DFT results

Crystal	Space group	System	Method	Mean nearest-neighbour (NN) spacing [Å]	Separation of the film's two opposite outermost atomic planes [Å]	Minimum distance between any two atoms [Å]
TeS3	Im-3m	(111) surface, 9.6 Å film	GGA-PBE	2.397	9.567	2.204
monoclinic niobium diarsenide(100) surface	C2/m	thickness t = 4.1 Å	GGA-PBEsol	2.563	3.310	2.526
tetragonal AlPt₃(101) surface	I4/mcm	thickness t = 8.9 Å	GGA-PBEsol	2.660	6.652	2.650
orthorhombic Sn₄Pt(001) surface	Ccce	thickness t = 6.5 Å	GGA-PBE	2.681	5.115	2.655